## CsBiSnTe₃ (P2₁/m)
r2SCAN+rVV10 results
distance to the next valence band: 0.55 eV

## Ra2InSbO6 (Fm-3m)
r2SCAN results
distance to the next valence band: 0.00 eV

## Li₂SrCaSb₂ (P3̄m1)
r2SCAN+rVV10 results
distance to the next valence band: 0.26 eV

## BaHoAgSe₂S (Cmcm)
r2SCAN+rVV10 results
distance to the next valence band: 0.06 eV

## Mg₄GeSe₆ (Cc)
r2SCAN+rVV10 results
distance to the next valence band: 0.00 eV

## Ca₂HfSnN₄ (P2/m)
r2SCAN results
distance to the next valence band: 0.00 eV

## C10H24AlN3 (P-1)
r2SCAN+rVV10 results
distance to the next valence band: 0.06 eV

## SrMgSn(PO4)2 (P-1)
r2SCAN results
distance to the next valence band: 0.25 eV

## KMgH₂F (P4/mmm)
r2SCAN results
distance to the next valence band: 2.61 eV

## C28H8F10S4 (P-1)
r2SCAN+rVV10 results
distance to the next valence band: 0.76 eV

## Al(SO₄)F (C2/c)
r2SCAN results
distance to the next valence band: 0.15 eV

## C2H8Cl6CuNZr (P21/c)
r2SCAN+rVV10 results
distance to the next valence band: 0.00 eV

## K3SbSe4 (R3c)
r2SCAN+rVV10 results
distance to the next valence band: 0.00 eV

## C₆H₄F₃N (P2₁2₁2₁)
r2SCAN+rVV10 results
distance to the next valence band: 0.00 eV

## PdBrF (R3̄m)
r2SCAN+rVV10 results
distance to the next valence band: 0.00 eV

## Ra₅SrO₆ (C2/m)
r2SCAN results
distance to the next valence band: 0.12 eV